First-principles data

[r2SCAN-D4//PBE0-D3(BJ)] gas-phase reaction As(OEt)3 → As(OEt)2 + OEt (remark: not checked against measurements): bond dissociation enthalpy at 298 K = 302.7 kJ/mol